r2SCAN-D4//ωB97X-D3(BJ) predicts that the gas-phase dissociative electron attachment e⁻ + B(vinyl)3 → B(vinyl)2⁻ + C2H3 (remark: not checked against measurements) has a thermodynamic energy threshold E_thr at 0 K of 3.45 eV.
RPBE-D3//r2SCAN+rVV10 gives 1-methoxy-2-methyl-2-propanol adsorbed on α-cristobalite SiO2(101) with 4.9 single silanols per nm² (molecular adsorbate, areal density 0.61 nm⁻²) (remark: the same calculation in r2SCAN+rVV10 missed its lab check) an adsorption energy, defined as E(adsorbate/surface) − E(surface) − E(free adsorbate) of -0.92 eV.
r²SCAN predicts that B2 TiRh in Pm-3m (r2SCAN structure) (remark: the lattice has imaginary phonons at 295 K in one or more functionals) has a ρλ at constant λ of 5.36 ×10⁻¹⁶ Ω m².
HSE06-D3(BJ)//r2SCAN+rVV10 with a CCSD(T) cluster correction predicts that the etch step (*N)3Si(NH2) + HF(g) + NH3(g) → (*N)3SiF + NH3(g) + NH3(g) (HF replacing NH2, with NH3 as the proton's relay) on β-Si3N4(10-10) with 4.5 NH2 and 4.5 NH per nm² (1.32 nm² cell) (remark: r2SCAN+rVV10 missed its lab check on barriers) has an activation barrier (from an intermediate) of 0.77 eV, a transition-state energy minus the sum of the isolated reactant energies of -0.45 eV, an E(TS) − E(adsorbed products) of 1.20 eV and an overall barrier height (greatest energy of any state above any preceding one, desorption steps included) of 0.77 eV.
B3LYP-D4/C-PCM with no outer waters predicts that [As(C6H4O2)(OH)] in aqueous solution (trigonal pyramidal, singlet, ligand bound by 2 phenolic O; ligand, in any protonation state: catecholate) has a bond length from As to the ligand's phenolic O of 1.852 Å and an As–OH distance of 1.810 Å.
RPBE//rev-vdW-DF2 gives cyclic surface species [CH2CH2CH2CH2CH2] on the Si termination of Mo3Si(110) (remark: the same calculation in rev-vdW-DF2 missed its lab check) an energy of adsorption (negative = exothermic) of 0.25 eV and a formation energy relative to CH4(g) and H2(g) of 4.35 eV.
ωB97X-D3(BJ) predicts that gaseous TaOBr (name: bromooxotantalum) (remark: a ground state's spin is unsure) has a mode 1 harmonic frequency (3 modes sorted low to high) of 140 cm^-1, a mode 2 harmonic frequency (3 modes sorted low to high) of 272 cm^-1 and a mode 3 harmonic frequency (3 modes sorted low to high) of 1032 cm^-1.
r²SCAN gives a Zn substitutional on Si in NiSi in Pnma, #62 (remark: not checked against measurements) a solution energy of Zn relative to bulk Zn and bulk Si of 0.46 eV.
transition-state theory on rev-vdW-DF2//r2SCAN+rVV10 gives MoOCl4 adsorbed on a full inhibitor layer of acetic acid (bound by AcOH + OH* → C2H3O2* + H2O; 5.4 per nm²), less one molecule per cell, on amorphous Al2O3 with 7.2 OH/nm² (slab cell with a surface area of 1.11 nm²) (remark: not checked against measurements; one patch of a glass that a learned potential made; the reference layer relaxed to a lower form; the slab has a lower form; with estimated vibrations) a kB T² d ln k_des/dT for molecular desorption at 400 °C of 0.66 eV, a base-10 logarithm of the rate constant for desorption of the intact molecule in s⁻¹ at 250 °C of 10.3, a base-10 logarithm of the rate constant for desorption of the intact molecule in s⁻¹ at 400 °C of 11.7 and a base-10 logarithm of the rate constant for desorption of the intact molecule in s⁻¹ at 550 °C of 12.6.
r2SCAN+rVV10 predicts that imidazole adsorbed on TiN(111), with a full layer of O in the places of the next N, and H on one O in three (coverage 1.08 per nm², intact) (remark: an idealized termination) has a length of the shortest O-H···N H-bond, measured from the surface H atom to the acceptor of 1.60 Å and a largest Δd(C-N) on adsorption of -0.011 Å.
optB88-vdW//rev-vdW-DF2 predicts that CH2C(CH2)NC(CH3)NC(CH2)CH2 adsorbed on Ni-terminated δ-Ni2Si(100) (axes b < a < c) (remark: the same calculation in rev-vdW-DF2 missed its lab check) has a reaction energy to form it from the gases CH4, NH3 and H2 of 7.36 eV.
HSE gives interstitial-type H defect near the boundary of non-crystalline HfO2 on non-crystalline InGaZn4O7 (depth of 6.4 Å in amorphous InGaZn4O7 from interface 2, 1 O neighbor(s) in charge state +1, 1 Ga neighbor(s) in charge state -1) (remark: one site in one model; this method missed its lab check) an isotropic H-1 hyperfine coupling constant of the atom with the largest spin density, charge state 0 of 1120.2 MHz.
PBEsol on r2SCAN geometries gives Si on Hf's site (3.4 Å into the amorphous HfO2 from the electrode's outer plane; nearest its centre are Si at 0.0 Å, O at 1.6 Å and O at 1.7 Å) in a stack of amorphous HfO2 and amorphous SiO2 between TiN(001) electrodes with 1.7 more O per nm² (remark: atoms' shifts narrowly missed their lab check; one small model of the interface; includes a wider rearrangement of the stack) a defect-induced initial-state O 1s CLS of a single atom at 3.5 Å from the centre of the defect of 0.00 eV, a defect-induced initial-state O 1s CLS of a single atom at 3.6 Å from the centre of the defect of -0.12 eV and a defect-induced initial-state Ti 2p CLS of a single atom at 3.7 Å from the centre of the defect of -0.10 eV.
r2SCAN+rVV10 gives a bilayer of α-In2Se3-type In2S3 (fourfold side up) on α-In2Se3-type In2S3 (fourfold side down) in AbBcA BaCcB stacking (sites lettered from the bottom, anions in capitals, doped by two symmetric gates, carriers at 300 K, atoms held fixed, steps are vacuum above minus below, each extrapolated to the plane midway between the outermost atoms) (remark: this method missed its lab check) an electrostatic potential step at p = 3×10¹³ cm⁻² of -2.2 mV, an electrostatic potential step at p = 1×10¹³ cm⁻² of -2.9 mV, an electrostatic potential step at p = 0.3×10¹³ cm⁻² of -3.2 mV, a potential step at zero carrier density of -3.3 mV, a potential jump when doped with 0.3×10¹³ e⁻/cm² of -2.1 mV and a potential jump when doped with 1×10¹³ e⁻/cm² of 0.6 mV.
HSE predicts that a Co substitutional on Zn in wurtzite ZnO in P6_3mc, #186 (each chemical potential set to the energy per atom of the pure element) (remark: a hybrid suits this metal reservoir poorly; not checked against measurements) has a formation energy with the Fermi level at midgap of 0.01 eV, an energetically most favorable charge state, Fermi level halfway between VBM and CBM of 0.00 e, an E_f(q = +1, EF = E_VBM) of -1.07 eV and an E_f(q = 0, EF = E_VBM) of 0.01 eV.
r2SCAN+rVV10 predicts that the structure obtained from a monolayer of MoS2 by exchanging 2.9 S/nm² for 2 O apiece (A = 1.40 nm² per surface cell) (remark: a rebuilt layer, which a real surface needn't reach; this coverage is unstable against its neighbours, or a lower structure was missed) has a mean net atomic charge (Bader) before modification, surface S that gains 3 added O neighbors of -0.66 e and a ⟨q_Bader⟩ after modification, surface S coordinated by 3 added O of 2.50 e.